Calculations on solid Ag(C10H10F7O2)(PEt3) (C10H10F7O2 has SMILES CC(C)(C)C(=O)C=C([O-])C(F)(F)C(F)(F)C(F)(F)F) (molecular crystal, space group Pbcn, 8 formula units per primitive cell) with PBE0-D4//rev-vdW-DF2 (remark: the same calculation in rev-vdW-DF2 missed its lab check on differences between like compounds) yield a static sublimation energy without vibrational contributions of 125.2 kJ mol⁻¹, an enthalpy of sublimation at 298 K of 121.6 kJ mol⁻¹ and a ΔE_disp (D4 part of the static sublimation energy) of 130.4 kJ mol⁻¹.
Calculations on the sublimation Li8(OtBu)8(s) → Li8(OtBu)8(g) (molecular crystal, space group I-4, 1 formula unit per primitive cell) with r2SCAN+rVV10//rev-vdW-DF2 (remark: the same calculation in rev-vdW-DF2 missed its lab check on differences between like compounds; the crystal's structure is less sure, from a coarse mesh) yield a static sublimation energy without vibrational contributions of 181.3 kJ mol⁻¹ and an enthalpy of sublimation at 298 K of 178.6 kJ mol⁻¹.
Calculations on the sublimation 1/2 Cu2(iPr-amd)2(s) → CuC8H17N2(g) (molecular crystal, space group C2/c, 4 formula units per primitive cell) with PBE0-D4//rev-vdW-DF2 (remark: the same calculation in rev-vdW-DF2 missed its lab check on differences between like compounds) yield a static sublimation energy without vibrational contributions of 274.9 kJ mol⁻¹ and an enthalpy of sublimation at 298 K of 267.2 kJ mol⁻¹.
With PBE0-D4//rev-vdW-DF2, we obtain for solid Ir(C5Me5)(C6H6) (molecular crystal, space group P-1, 4 formula units per primitive cell) (remark: the same calculation in rev-vdW-DF2 missed its lab check on differences between like compounds) a static sublimation energy without vibrational contributions of 89.6 kJ mol⁻¹, a sublimation enthalpy at 298 K from the static energy with a −2RT correction of 84.6 kJ mol⁻¹ and a ΔE_disp (D4 part of the static sublimation energy) of 108.4 kJ mol⁻¹.
With rev-vdW-DF2, we obtain for Cu(OAc)(s) → Cu(OAc)(g) (chain structure, space group P21/m, 4 formula units per primitive cell) (remark: this method missed its lab check on differences between like compounds; a free molecule has an imaginary mode; this functional's sublimation energies depend on the pseudopotentials) a static sublimation energy without vibrational contributions of 263.0 kJ mol⁻¹ and an enthalpy of sublimation at 298 K of 255.5 kJ mol⁻¹.
With PBE0-D4//rev-vdW-DF2, we obtain for crystalline SbCl5 (molecular crystal, space group C2221) (remark: the same calculation in rev-vdW-DF2 missed its lab check on differences between like compounds) a static sublimation energy without vibrational contributions of 63.3 kJ mol⁻¹, an enthalpy of sublimation at 298 K of 58.4 kJ mol⁻¹ and a ΔE_disp (D4 part of the static sublimation energy) of 71.5 kJ mol⁻¹.
With r2SCAN-D4//rev-vdW-DF2, we obtain for the sublimation Al3(OMe)3Cl6(s) → Al3(OMe)3Cl6(g) (molecular crystal, space group P21/c, 4 formula units per primitive cell) (remark: the same calculation in rev-vdW-DF2 missed its lab check on differences between like compounds) a static sublimation energy without vibrational contributions of 111.7 kJ mol⁻¹, an enthalpy of sublimation at 298 K of 105.8 kJ mol⁻¹ and a ΔE_disp (D4 part of the static sublimation energy) of 58.8 kJ mol⁻¹.
Calculations on 1/2 Nb2Cl10(s) → NbCl5(g) (molecular crystal, space group C2/m, 3 formula units per primitive cell) with rev-vdW-DF2 (remark: this method missed its lab check on differences between like compounds; this functional's sublimation energies depend on the pseudopotentials) yield a static sublimation energy without vibrational contributions of 86.3 kJ mol⁻¹ and an enthalpy of sublimation at 298 K of 81.5 kJ mol⁻¹.
Calculations on solid CCl3F3Si (SMILES FC(F)(F)[Si](Cl)(Cl)Cl) (molecular crystal, space group C2/m, 2 formula units per primitive cell) with PBE0-D4//rev-vdW-DF2 (remark: the same calculation in rev-vdW-DF2 missed its lab check on differences between like compounds) yield a static sublimation energy without vibrational contributions of 49.3 kJ mol⁻¹, an enthalpy of sublimation at 298 K of 44.4 kJ mol⁻¹ and a ΔE_disp (D4 part of the static sublimation energy) of 55.3 kJ mol⁻¹.
With rev-vdW-DF2, we obtain for solid In2(C4H10N2O2)(iPr)4 (C4H10N2O2 has SMILES CN([O-])CCN(C)[O-]) (molecular crystal, space group P-1, 2 formula units per primitive cell, hypothetical packing copied from the Ga analogue) (remark: this method missed its lab check on differences between like compounds; the real compound may be bridged, and far less volatile; this functional's sublimation energies depend on the pseudopotentials) a static sublimation energy without vibrational contributions of 133.8 kJ mol⁻¹, a sublimation enthalpy at 298 K from the static energy with a −2RT correction of 128.9 kJ mol⁻¹, a crystal dissociation energy into unrelaxed monomers of 138.1 kJ mol⁻¹ and a single-molecule energy change on optimisation in vacuo from the solid-state geometry of -4.3 kJ mol⁻¹.
Calculations on solid Rh(cod)(C5H5) (molecular crystal, space group P21/c, 4 formula units per primitive cell, hypothetical packing copied from the Co analogue) with PBE0-D4//rev-vdW-DF2 (remark: the same calculation in rev-vdW-DF2 missed its lab check on differences between like compounds) yield a static sublimation energy without vibrational contributions of 94.5 kJ mol⁻¹, an enthalpy of sublimation at 298 K of 89.0 kJ mol⁻¹ and a ΔE_disp (D4 part of the static sublimation energy) of 103.5 kJ mol⁻¹.
With r2SCAN-D4//rev-vdW-DF2, we obtain for crystalline SbBr3 (molecular crystal, space group Pnma) (remark: the same calculation in rev-vdW-DF2 missed its lab check on differences between like compounds; the crystal's bond lengths may be wrong, to judge by measurements) a static sublimation energy without vibrational contributions of 68.6 kJ mol⁻¹, an enthalpy of sublimation at 298 K of 63.8 kJ mol⁻¹ and a ΔE_disp (D4 part of the static sublimation energy) of 36.7 kJ mol⁻¹.
Calculations on solid Al(C3H9As)Cl3 (C3H9As has SMILES C[As](C)C) (molecular crystal, space group P21/m, 2 formula units per primitive cell, hypothetical packing copied from the Ga analogue) with r2SCAN-D4//rev-vdW-DF2 (remark: the same calculation in rev-vdW-DF2 missed its lab check on differences between like compounds) yield a static sublimation energy without vibrational contributions of 98.5 kJ mol⁻¹, an enthalpy of sublimation at 298 K of 93.2 kJ mol⁻¹ and a ΔE_disp (D4 part of the static sublimation energy) of 44.5 kJ mol⁻¹.
With r2SCAN+rVV10//rev-vdW-DF2, we obtain for the process 2 ZnCl2(cr) → Zn2Cl4(g) (framework structure, space group Pna21, 4 formula units per primitive cell) (remark: the same calculation in rev-vdW-DF2 missed its lab check on differences between like compounds) a static sublimation energy without vibrational contributions of 215.8 kJ mol⁻¹ and an enthalpy of sublimation at 298 K of 210.9 kJ mol⁻¹.
Calculations on the sublimation Al2(C3H7S)6(s) → Al2(C3H7S)6(g) (C3H7S has SMILES CC(C)[S-]) (molecular crystal, space group P-1, 1 formula unit per primitive cell, an ordered model of a disordered crystal) with rev-vdW-DF2 (remark: this method missed its lab check on differences between like compounds; this functional's sublimation energies depend on the pseudopotentials) yield a static sublimation energy without vibrational contributions of 168.2 kJ mol⁻¹, a sublimation enthalpy at 298 K from the static energy with a −2RT correction of 163.3 kJ mol⁻¹, a crystal dissociation energy into unrelaxed monomers of 179.6 kJ mol⁻¹ and a single-molecule energy change on optimisation in vacuo from the solid-state geometry of -11.4 kJ mol⁻¹.
With PBE0-D4//rev-vdW-DF2, we obtain for the sublimation 1/2 Nb2(C6H7P)4Cl8(s) → NbC12Cl4H14P2(g) (C6H7P has SMILES Pc1ccccc1) (molecular crystal, space group Pbca, 4 formula units per primitive cell) (remark: the same calculation in rev-vdW-DF2 missed its lab check on differences between like compounds) a static sublimation energy without vibrational contributions of 182.7 kJ mol⁻¹ and a sublimation enthalpy at 298 K from the static energy with a −2RT correction of 177.8 kJ mol⁻¹.
With r2SCAN-D4//rev-vdW-DF2, we obtain for the process 2 ZrCl4(cr) → Zr2Cl8(g) (chain structure, space group P2/c, 2 formula units per primitive cell) (remark: the same calculation in rev-vdW-DF2 missed its lab check on differences between like compounds) a static sublimation energy without vibrational contributions of 146.6 kJ mol⁻¹ and an enthalpy of sublimation at 298 K of 141.8 kJ mol⁻¹.
Calculations on the sublimation 1/2 In2(NMe2)4(Me)2(s) → InC5H15N2(g) (molecular crystal, space group P21/c, 4 formula units per primitive cell, hypothetical packing copied from the Ga analogue, an ordered model of a disordered crystal) with r2SCAN+rVV10//rev-vdW-DF2 (remark: the same calculation in rev-vdW-DF2 missed its lab check on differences between like compounds; the real compound may be bridged, and far less volatile) yield a static sublimation energy without vibrational contributions of 163.6 kJ mol⁻¹ and a sublimation enthalpy at 298 K from the static energy with a −2RT correction of 158.6 kJ mol⁻¹.
With rev-vdW-DF2, we obtain for solid La(diglyme)(hfac)3 (molecular crystal, space group P21/c, 4 formula units per primitive cell, hypothetical packing copied from the Pr analogue, an ordered model of a disordered crystal) (remark: this method missed its lab check on differences between like compounds; this functional's sublimation energies depend on the pseudopotentials) a static sublimation energy without vibrational contributions of 157.5 kJ mol⁻¹, a sublimation enthalpy at 298 K from the static energy with a −2RT correction of 152.5 kJ mol⁻¹, a crystal dissociation energy into unrelaxed monomers of 173.2 kJ mol⁻¹ and a single-molecule energy change on optimisation in vacuo from the solid-state geometry of -15.7 kJ mol⁻¹.
With PBE0-D4//rev-vdW-DF2, we obtain for solid Sn(Me)Cl3 (molecular crystal, space group Pna21) (remark: the same calculation in rev-vdW-DF2 missed its lab check on differences between like compounds) a static sublimation energy without vibrational contributions of 73.1 kJ mol⁻¹, an enthalpy of sublimation at 298 K of 67.7 kJ mol⁻¹ and a ΔE_disp (D4 part of the static sublimation energy) of 66.3 kJ mol⁻¹.
With r2SCAN+rVV10//rev-vdW-DF2, we obtain for solid Co(C14H20Si2) (C14H20Si2 has SMILES C[Si](C)(c1ccc[cH-]1)[Si](C)(C)[c-]1cccc1) (molecular crystal, space group P21, 2 formula units per primitive cell) (remark: the same calculation in rev-vdW-DF2 missed its lab check on differences between like compounds) a static sublimation energy without vibrational contributions of 115.7 kJ mol⁻¹ and a sublimation enthalpy at 298 K from the static energy with a −2RT correction of 110.8 kJ mol⁻¹.
With r2SCAN-D4//rev-vdW-DF2, we obtain for solid Ga(C5H10NOS)3 (C5H10NOS has SMILES CCN(CC)C(=O)[S-]) (molecular crystal, space group P-1, 2 formula units per primitive cell, hypothetical packing copied from the In analogue) (remark: the same calculation in rev-vdW-DF2 missed its lab check on differences between like compounds) a static sublimation energy without vibrational contributions of 158.2 kJ mol⁻¹, a sublimation enthalpy at 298 K from the static energy with a −2RT correction of 153.2 kJ mol⁻¹ and a ΔE_disp (D4 part of the static sublimation energy) of 100.5 kJ mol⁻¹.
With r2SCAN+rVV10//rev-vdW-DF2, we obtain for solid V(thd)2O (molecular crystal, space group P21, 2 formula units per primitive cell, an ordered model of a disordered crystal) (remark: the same calculation in rev-vdW-DF2 missed its lab check on differences between like compounds) a static sublimation energy without vibrational contributions of 153.9 kJ mol⁻¹ and a sublimation enthalpy at 298 K from the static energy with a −2RT correction of 149.0 kJ mol⁻¹.
With r2SCAN+rVV10//rev-vdW-DF2, we obtain for solid C4H11ClGe (SMILES [CH3][Ge]([CH3])([CH3])[CH2]Cl) (molecular crystal, space group Pna21, 4 formula units per primitive cell, hypothetical packing copied from the Si analogue) (remark: the same calculation in rev-vdW-DF2 missed its lab check on differences between like compounds) a static sublimation energy without vibrational contributions of 60.1 kJ mol⁻¹ and an enthalpy of sublimation at 298 K of 55.0 kJ mol⁻¹.
With r2SCAN+rVV10//rev-vdW-DF2, we obtain for solid Y(C9H19N2)(C5Me5)2 (C9H19N2 has SMILES CCC(=NC(C)C)[N-]C(C)C) (molecular crystal, space group P21/c, 4 formula units per primitive cell) (remark: the same calculation in rev-vdW-DF2 missed its lab check on differences between like compounds) a static sublimation energy without vibrational contributions of 156.6 kJ mol⁻¹ and a sublimation enthalpy at 298 K from the static energy with a −2RT correction of 151.7 kJ mol⁻¹.
Calculations on solid Ta(dmamp)2(NtBu)Cl (molecular crystal, space group P21/c, 4 formula units per primitive cell) with r2SCAN-D4//rev-vdW-DF2 (remark: the same calculation in rev-vdW-DF2 missed its lab check on differences between like compounds) yield a static sublimation energy without vibrational contributions of 108.0 kJ mol⁻¹, a sublimation enthalpy at 298 K from the static energy with a −2RT correction of 103.0 kJ mol⁻¹ and a ΔE_disp (D4 part of the static sublimation energy) of 74.1 kJ mol⁻¹.
Calculations on solid Cu(C7H10)(tfac) (C7H10 has SMILES C=C(C)C#CCC) (molecular crystal, space group P-1, 2 formula units per primitive cell) with PBE0-D4//rev-vdW-DF2 (remark: the same calculation in rev-vdW-DF2 missed its lab check on differences between like compounds) yield a static sublimation energy without vibrational contributions of 109.3 kJ mol⁻¹, an enthalpy of sublimation at 298 K of 104.7 kJ mol⁻¹ and a ΔE_disp (D4 part of the static sublimation energy) of 113.7 kJ mol⁻¹.
With r2SCAN-D4//rev-vdW-DF2, we obtain for crystalline SiBr4 (molecular crystal, space group Pa-3, 8 formula units per primitive cell) (remark: the same calculation in rev-vdW-DF2 missed its lab check on differences between like compounds) a static sublimation energy without vibrational contributions of 52.8 kJ mol⁻¹, an enthalpy of sublimation at 298 K of 47.9 kJ mol⁻¹ and a ΔE_disp (D4 part of the static sublimation energy) of 35.7 kJ mol⁻¹.
Calculations on solid Ru(C12H21O)(C5Me5) (C12H21O has SMILES C=C(C=C([O-])C(C)(C)C)C(C)(C)C) (molecular crystal, space group P212121, 4 formula units per primitive cell) with rev-vdW-DF2 (remark: this method missed its lab check on differences between like compounds; this functional's sublimation energies depend on the pseudopotentials) yield a static sublimation energy without vibrational contributions of 124.3 kJ mol⁻¹, a sublimation enthalpy at 298 K from the static energy with a −2RT correction of 119.4 kJ mol⁻¹, a crystal dissociation energy into unrelaxed monomers of 130.3 kJ mol⁻¹ and a single-molecule energy change on optimisation in vacuo from the solid-state geometry of -5.9 kJ mol⁻¹.
Calculations on solid Hf(C5H5)(NMe2)2Cl (molecular crystal, space group P21/c, 4 formula units per primitive cell, hypothetical packing copied from the Ti analogue) with r2SCAN-D4//rev-vdW-DF2 (remark: the same calculation in rev-vdW-DF2 missed its lab check on differences between like compounds) yield a static sublimation energy without vibrational contributions of 83.5 kJ mol⁻¹, a sublimation enthalpy at 298 K from the static energy with a −2RT correction of 78.5 kJ mol⁻¹ and a ΔE_disp (D4 part of the static sublimation energy) of 49.7 kJ mol⁻¹.
With r2SCAN-D4//rev-vdW-DF2, we obtain for solid C6H20N4Si (SMILES CN(C)N[Si](C)(C)NN(C)C) (molecular crystal, space group P-1, 2 formula units per primitive cell) (remark: the same calculation in rev-vdW-DF2 missed its lab check on differences between like compounds) a static sublimation energy without vibrational contributions of 86.8 kJ mol⁻¹, an enthalpy of sublimation at 298 K of 80.0 kJ mol⁻¹ and a ΔE_disp (D4 part of the static sublimation energy) of 49.9 kJ mol⁻¹.
Calculations on solid Ga(iPr-guan)3 (molecular crystal, space group P-1, 2 formula units per primitive cell, hypothetical packing copied from the In analogue) with PBE0-D4//rev-vdW-DF2 (remark: the same calculation in rev-vdW-DF2 missed its lab check on differences between like compounds) yield a static sublimation energy without vibrational contributions of 121.2 kJ mol⁻¹, a sublimation enthalpy at 298 K from the static energy with a −2RT correction of 116.3 kJ mol⁻¹ and a ΔE_disp (D4 part of the static sublimation energy) of 148.2 kJ mol⁻¹.